1. Sn₃S₂Te₂Se₂, free-standing 2D crystal: DFT-PBEsol (remark: doubtful: the cell and its end members may not have kept one structure) alloy formation energy referenced to the corresponding Sn₃S₂Se₄ and Sn₃S₂Te₄ sheets -8.441 meV per atom